According to r2SCAN+rVV10, the (01-11) facet of hexagonal Sb2Te has a surface formation energy of 0.47 J/m^2.
According to r2SCAN+rVV10, the (102) facet of chalcopyrite-type CuPN2 has a surface formation energy of 1.93 J/m^2.
At the r2SCAN meta-GGA level, the (21-30) surface of Cu2ZrSn (space group P63/mmc) shows a surface formation energy of 1.54 J/m^2.
At the r2SCAN+rVV10 level, the (110) facet of Au2GeSe2S (space group Cmc2_1, No. 36) (remark: perhaps lowered by a distortion) shows a surface formation energy of 0.33 J/m^2.
At the r2SCAN meta-GGA level, the (110) surface of Ag2InGaSe4 (space group I-4) (remark: perhaps lowered by a distortion) shows a surface formation energy of 0.58 J/m^2.
At the r2SCAN meta-GGA level, the (11-1) facet of Mn5Ga (space group C2/m, No. 12) shows a surface formation energy of 1.67 J/m^2.
At the r2SCAN meta-GGA level, the (0001) surface of V3MoO6 (space group R3) shows a surface formation energy of 1.65 J/m^2.
According to r2SCAN meta-GGA, the (103) facet of CsAsTeO6 (space group Imma, No. 74) has a surface formation energy of 0.95 J/m^2.
At the r2SCAN meta-GGA level, the (10-12) surface of Sc2InN (space group P63/mmc) shows a surface formation energy of 1.42 J/m^2.
At the r2SCAN meta-GGA level, the (100) facet of Hf3SiO8 (space group P-43m, No. 215) shows a surface formation energy of 1.65 J/m^2.
According to r2SCAN meta-GGA, the (11-2) facet of AgSi15B8P8 (space group C2, No. 5) has a surface formation energy of 1.48 J/m^2.
At the r2SCAN meta-GGA level, the (100) facet of LuNiGa4 (space group Cmcm, No. 63) (spin-restricted) shows a surface formation energy of 1.23 J/m^2.